Simulation summary

Mg5VO6 (space group P-3m1, #164); r2SCAN+U; cell volume per atom: 9.4 Å³ per atom